r2SCAN+rVV10 run on In2CdNi3 (space group P6/mmm, No. 191) finished: energy of formation = -0.10 eV per atom